Simulation summary

Formula  System  Functional  Remark  Result
regular Ge-Ge bond with an added F atom near the nitrided GeO2/Ge(001) interface  1.1 Å from interface 2 on the Ge side  r²SCAN  one site in one model; the passivant doesn't stay bonded at the defect; the same calculation in HSE06 missed its lab check  transition level above valence band of Ge (+1/-1) 0.16 eV
an O vacancy with added F near the interface of Al2O3 on Ge(001)  0.4 Å into the amorphous Al2O3 from interface 1, the upper (001) face of Ge against Al2O3  TASK  one site in one model; one charge is only metastable; includes a wider rearrangement of the stack; its depth differs with its charge; the same calculation in HSE06 missed its lab check  transition level above valence band of Ge (-1/-2) 1.18 eV; transition level above valence band of Ge (-1/-3) 0.96 eV